With r2SCAN+rVV10, we obtain for orthorhombic ordered Cd0.5Mg0.5Se (space group No. 59) a D_calc of 4.583 g/cm3, an average nearest-neighbor distance ⟨d_NN⟩ of 2.612 Å, a cell parameter a of 4.081 Å, a b-axis length of 4.157 Å, a cell parameter along the c axis of 12.59 Å and an average distance from the Cd site to its 5 nearest neighbors of 2.885 Å.
Calculations on trigonal Pd7Ge2Si2 (space group No. 156) with DFT-r2SCAN yield a D_calc of 8.938 g/cm3, an average nearest-neighbor distance ⟨d_NN⟩ of 2.460 Å, a cell parameter a of 3.972 Å, a cell parameter along the c axis of 12.87 Å and an average Pd-site bond length (first coordination sphere) of 2.834 Å.
With DFT-PBEsol, we obtain for hexagonal CaSc2Zn6 (space group No. 191) a D_calc of 5.447 g/cm3, an average nearest-neighbor distance ⟨d_NN⟩ of 2.626 Å, a cell parameter a of 7.571 Å, a cell parameter along the c axis of 3.207 Å and an average distance from the Sc site to its 12 nearest neighbors of 2.973 Å.
Calculations on monoclinic Ga2As2Se3Te3 (space group No. 10) with r2SCAN+D3(BJ) yield a D_calc of 6.071 g/cm3, an average nearest-neighbor distance ⟨d_NN⟩ of 2.660 Å, a cell parameter a of 6.697 Å, a b-axis length of 3.896 Å, a cell parameter along the c axis of 9.783 Å and a lattice angle β of the conventional cell of 103.1 deg.
Calculations on cubic Sr2RuBiO6 (space group No. 225) with DFT-HSE06 yield a D_calc of 6.608 g/cm3, an average nearest-neighbor distance ⟨d_NN⟩ of 2.170 Å, a cell parameter a of 8.360 Å and an average distance from the Sr site to its 12 nearest neighbors of 2.960 Å.
With DFT-r2SCAN, we obtain for tetragonal La2Ti2O5Se2 (space group No. 139) a D_calc of 5.399 g/cm3, an average nearest-neighbor distance ⟨d_NN⟩ of 2.224 Å, a cell parameter a of 3.929 Å, a cell parameter along the c axis of 24.36 Å and an average distance from the Ti site to its 5 nearest neighbors of 1.964 Å.
Calculations on monoclinic KVSe2O8 (space group No. 12) with DFT-r2SCAN yield a D_calc of 3.473 g/cm3, an average nearest-neighbor distance ⟨d_NN⟩ of 1.777 Å, a cell parameter a of 8.437 Å, a b-axis length of 5.421 Å, a cell parameter along the c axis of 7.886 Å and a lattice angle β of the conventional cell of 94.56 deg.
With DFT-HSE06, we obtain for tetragonal SrO3 (space group No. 113) a D_calc of 4.485 g/cm3, an average nearest-neighbor distance ⟨d_NN⟩ of 1.722 Å, a cell parameter a of 5.394 Å, a cell parameter along the c axis of 3.451 Å and an average O-site bond length (first coordination sphere) of 1.436 Å.
With DFT-r2SCAN, we obtain for monoclinic Bi2YS4Cl (space group No. 12) a D_calc of 5.609 g/cm3, an average nearest-neighbor distance ⟨d_NN⟩ of 2.764 Å, a cell parameter a of 12.83 Å, a b-axis length of 3.977 Å, a cell parameter along the c axis of 8.595 Å and a lattice angle β of the conventional cell of 115.1 deg.
With DFT-r2SCAN, we obtain for monoclinic ZnTi2Te4 (space group No. 12) a D_calc of 6.364 g/cm3, an average nearest-neighbor distance ⟨d_NN⟩ of 2.778 Å, a cell parameter a of 14.71 Å, a b-axis length of 3.877 Å, a cell parameter along the c axis of 6.971 Å and a lattice angle β of the conventional cell of 118.2 deg.
With DFT-r2SCAN, we obtain for monoclinic MoWRu2Ni4Si10 (space group No. 5) a D_calc of 6.497 g/cm3, an average nearest-neighbor distance ⟨d_NN⟩ of 2.363 Å, a cell parameter a of 5.536 Å, a b-axis length of 16.63 Å, a cell parameter along the c axis of 5.540 Å and a lattice angle β of the conventional cell of 91.02 deg.
With DFT-r2SCAN, we obtain for rhombohedral MnBi2FeO6 (space group No. 148) a D_calc of 8.692 g/cm3, an average nearest-neighbor distance ⟨d_NN⟩ of 2.037 Å, a cell parameter a of 5.647 Å, a cell parameter along the c axis of 12.96 Å and an average distance from the Mn site to its 6 nearest neighbors of 1.928 Å.
With DFT-r2SCAN, we obtain for rhombohedral Zr4Ir2Co (space group No. 166) a D_calc of 9.896 g/cm3, an average nearest-neighbor distance ⟨d_NN⟩ of 2.790 Å, a cell parameter a of 4.589 Å, a cell parameter along the c axis of 22.31 Å and an average Zr-site bond length (first coordination sphere) of 2.945 Å.
Calculations on ScTaN2O (space group P4mm) with DFT-HSE06 yield a D_calc of 6.342 g/cm3, an average nearest-neighbor distance ⟨d_NN⟩ of 1.962 Å, a cell parameter a of 3.817 Å, a cell parameter along the c axis of 4.850 Å and an average distance from the Sc site to its 4 nearest neighbors of 2.117 Å.
Calculations on orthorhombic Rh2B (space group No. 58) (under 4 GPa pressure) with DFT-r2SCAN yield a D_calc of 10.18 g/cm3, an average nearest-neighbor distance ⟨d_NN⟩ of 2.090 Å and an average distance from the Rh site to its 3 nearest neighbors of 2.099 Å.
Calculations on cubic TaGe (space group No. 225) with DFT-r2SCAN yield a D_calc of 11.79 g/cm3, an average nearest-neighbor distance ⟨d_NN⟩ of 2.614 Å, a cell parameter a of 5.228 Å and an average distance from the Ge site to its 6 nearest neighbors of 2.614 Å.